According to RPBE + transition-state theory with a kT/h prefactor, a near-interface Ga dangling bond with three N back-bonds at SiO₂ on both polar faces of Al₀.₂₅Ga₀.₇₅N (0.6 Å into the Al0.25Ga0.75N from interface 1, the metal face, (0001), of Al0.25Ga0.75N against SiO2, total charge 0, reaction: among the atoms of Ga-Cl + H2O, a step that breaks Al-Cl and forms Al-O) (remark: one path at one site in one model; a more direct path may be much lower; may include a change elsewhere in the stack; the reactants have a lower arrangement; not checked against measurements) has a log10(forward rate / 1 s⁻¹) at 125 °C of 7.2 and a log10(forward rate / 1 s⁻¹) at 400 °C of 9.8.